Simulation summary

When trigonal MgI2(01-11) on a rhombohedral NaYS2(10-14) substrate, lattice match 2 is calculated with r2SCAN+rVV10 with HSE06 band edges, the valence band offset (MgI2 relative to NaYS2) is 0.183 eV and the conduction band offset (MgI2 relative to NaYS2) is 1.14 eV. We ran r2SCAN+rVV10 with HSE06 band edges on cubic CdTe(111)B on a trigonal GaPO4(0001) substrate and found that its valence band offset (CdTe relative to GaPO4) is 3.85 eV and its conduction band offset (CdTe relative to GaPO4) is -1.58 eV. We ran r2SCAN+rVV10 with HSE06 band edges on 4H SiC(11-20) on a HfO2(010) [Pbca] substrate and found that its valence band offset (SiC relative to HfO2) is 2.94 eV and its conduction band offset (SiC relative to HfO2) is 0.0750 eV. We ran r2SCAN+rVV10 with HSE06 band edges on cubic TiCoSb(100) on a tetragonal BaTiO3(100) substrate, lattice match 3 and found that its valence band offset (TiCoSb relative to BaTiO3) is 2.41 eV and its conduction band offset (TiCoSb relative to BaTiO3) is 0.525 eV. We ran r2SCAN+rVV10 with HSE06 band edges on rhombohedral KPrTe2(10-14) on a half-Heusler DyNiSb(110) substrate (remark: 4f levels left out) and found that its valence band offset (KPrTe2 relative to DyNiSb) is -1.28 eV and its conduction band offset (KPrTe2 relative to DyNiSb) is -0.113 eV. We ran r2SCAN+rVV10 with HSE06 band edges on trigonal SrMg2As2(0001) on a cubic ZnSe(110) substrate and found that its valence band offset (SrMg2As2 relative to ZnSe) is 0.396 eV and its conduction band offset (SrMg2As2 relative to ZnSe) is -0.0877 eV. We ran r2SCAN+rVV10 with HSE06 band edges on cubic SrO(100) on a fergusonite GdNbO4(110) substrate (remark: 4f levels left out) and found that its valence band offset (SrO relative to GdNbO4) is 0.763 eV and its conduction band offset (SrO relative to GdNbO4) is 0.351 eV. When rhombohedral BaSnF6(01-12) on a cubic TiCoSb(110) substrate is calculated with r2SCAN+rVV10 with HSE06 band edges, the valence band offset (BaSnF6 relative to TiCoSb) is -5.99 eV and the conduction band offset (BaSnF6 relative to TiCoSb) is 0.365 eV. When cubic SnTe(110) on an orthorhombic BaSiN2(010) substrate is calculated with r2SCAN+rVV10 with HSE06 band edges, the valence band offset (SnTe relative to BaSiN2) is 0.114 eV and the conduction band offset (SnTe relative to BaSiN2) is -3.77 eV. When tetragonal LaOF(101) on a monoclinic In6S7(101) substrate is calculated with r2SCAN+rVV10 with HSE06 band edges, the valence band offset (LaOF relative to In6S7) is -2.72 eV and the conduction band offset (LaOF relative to In6S7) is 2.97 eV. When P3121 Te(10-10) on Fd-3m Ge(100) is calculated with r2SCAN+rVV10 with HSE06 band edges, the valence band offset (Te relative to Ge) is -0.164 eV and the conduction band offset (Te relative to Ge) is -0.423 eV. When cubic NaF(100) on an orthorhombic GeSe(100) substrate is calculated with r2SCAN+rVV10 with HSE06 band edges, the valence band offset (NaF relative to GeSe) is -3.62 eV and the conduction band offset (NaF relative to GeSe) is 3.88 eV. When trigonal CaCd2As2(10-11) on a tetragonal AlInP2(100) [zincblende (110)] substrate is calculated with r2SCAN+rVV10 with HSE06 band edges, the valence band offset (CaCd2As2 relative to AlInP2) is 0.909 eV and the conduction band offset (CaCd2As2 relative to AlInP2) is -0.372 eV. We ran r2SCAN+rVV10 with HSE06 band edges on rhombohedral RbNdO2(0001) on a hexagonal MoTe2(0001) substrate (remark: 4f levels left out) and found that its valence band offset (RbNdO2 relative to MoTe2) is 0.307 eV and its conduction band offset (RbNdO2 relative to MoTe2) is 3.89 eV. When wurtz-stannite AgCd2GaS4(010) on a trigonal CaZn2P2(0001) substrate is calculated with r2SCAN+rVV10 with HSE06 band edges, the valence band offset (AgCd2GaS4 relative to CaZn2P2) is -1.02 eV and the conduction band offset (AgCd2GaS4 relative to CaZn2P2) is -0.287 eV. We ran r2SCAN+rVV10 with HSE06 band edges on cubic Ba2MgWO6(110) on a rhombohedral Ba3As2O8(01-12) substrate, lattice match 2 and found that its valence band offset (Ba2MgWO6 relative to Ba3As2O8) is 0.381 eV and its conduction band offset (Ba2MgWO6 relative to Ba3As2O8) is -1.60 eV. When cubic Lu2Ti2O7(100) on a tetragonal Zr3GeO8(001) substrate is calculated with r2SCAN+rVV10 with HSE06 band edges, the valence band offset (Lu2Ti2O7 relative to Zr3GeO8) is -0.486 eV and the conduction band offset (Lu2Ti2O7 relative to Zr3GeO8) is -1.93 eV. When hexagonal LaBr3(10-10) on a paraelectric BaAl2O4(0001) substrate is calculated with r2SCAN+rVV10 with HSE06 band edges, the valence band offset (LaBr3 relative to BaAl2O4) is -0.0640 eV and the conduction band offset (LaBr3 relative to BaAl2O4) is -1.29 eV. We ran r2SCAN+rVV10 with HSE06 band edges on cubic AlAs(110) on an orthorhombic LaScO3(100) substrate and found that its valence band offset (AlAs relative to LaScO3) is 3.01 eV and its conduction band offset (AlAs relative to LaScO3) is -0.845 eV. When I-42d CuGaSe2(101) on Fd-3m Si(100), fit 4 is calculated with r2SCAN+rVV10 with HSE06 band edges, the valence band offset (CuGaSe2 relative to Si) is -0.405 eV and the conduction band offset (CuGaSe2 relative to Si) is -0.157 eV. We ran r2SCAN+rVV10 with HSE06 band edges on cubic CaO(100) on a monoclinic In2Ge2O7(110) substrate, lattice match 2 and found that its valence band offset (CaO relative to In2Ge2O7) is 1.19 eV and its conduction band offset (CaO relative to In2Ge2O7) is 2.63 eV. We ran r2SCAN+rVV10 with HSE06 band edges on β-BaCu4S3(010) on a TiSi2-type RuAl2(101) substrate and found that its valence band offset (BaCu4S3 relative to RuAl2) is -0.524 eV and its conduction band offset (BaCu4S3 relative to RuAl2) is -0.252 eV. We ran r2SCAN+rVV10 with HSE06 band edges on tetragonal Pb2ZrTiO6(110) [perovskite (100)] on an orthorhombic SiSe2(110) substrate, lattice match 2 and found that its valence band offset (Pb2ZrTiO6 relative to SiSe2) is 0.330 eV. We ran r2SCAN+rVV10 with HSE06 band edges on tetragonal CsN3(112) on a hexagonal GaS(0001) substrate and found that its valence band offset (CsN3 relative to GaS) is 0.415 eV and its conduction band offset (CsN3 relative to GaS) is 3.54 eV. When Cm ScAl3N4(010) [wurtzite (11-20)] on P63/mmc InGaO3(0001) is calculated with r2SCAN+rVV10 with HSE06 band edges, the valence band offset (ScAl3N4 relative to InGaO3) is 1.79 eV and the conduction band offset (ScAl3N4 relative to InGaO3) is 3.53 eV. When rhombohedral KDyS2(0001) on a hexagonal CaAgP(10-10) substrate is calculated with r2SCAN+rVV10 with HSE06 band edges (remark: 4f levels left out), the valence band offset (KDyS2 relative to CaAgP) is -2.33 eV and the conduction band offset (KDyS2 relative to CaAgP) is 0.689 eV. When orthorhombic PbBr2(001) on a cubic GaAs(111)B substrate is calculated with r2SCAN+rVV10 with HSE06 band edges, the valence band offset (PbBr2 relative to GaAs) is -2.02 eV and the conduction band offset (PbBr2 relative to GaAs) is 0.188 eV. We ran r2SCAN+rVV10 with HSE06 band edges on orthorhombic InGaN2(010) [wurtzite (10-10)] on an orthorhombic InPO4(011) substrate, lattice match 2 and found that its valence band offset (InGaN2 relative to InPO4) is 1.25 eV and its conduction band offset (InGaN2 relative to InPO4) is -1.68 eV. We ran r2SCAN+rVV10 with HSE06 band edges on cubic AgBr(111) on a trigonal Nd2O2S(0001) substrate (remark: 4f levels left out) and found that its valence band offset (AgBr relative to Nd2O2S) is 0.0872 eV and its conduction band offset (AgBr relative to Nd2O2S) is -1.86 eV. We ran r2SCAN+rVV10 with HSE06 band edges on rhombohedral SrNiF6(10-10) on a post-perovskite CaPtO3(010) substrate and found that its valence band offset (SrNiF6 relative to CaPtO3) is -2.44 eV and its conduction band offset (SrNiF6 relative to CaPtO3) is -1.71 eV. We ran r2SCAN+rVV10 with HSE06 band edges on rhombohedral NaLuS2(0001) on a cubic GaAs(111)B substrate, lattice match 3 and found that its valence band offset (NaLuS2 relative to GaAs) is -1.68 eV and its conduction band offset (NaLuS2 relative to GaAs) is 0.262 eV. We ran r2SCAN+rVV10 with HSE06 band edges on orthorhombic Si2CN4(100) on a cubic CdSe(110) substrate and found that its valence band offset (Si2CN4 relative to CdSe) is -1.40 eV and its conduction band offset (Si2CN4 relative to CdSe) is 2.98 eV.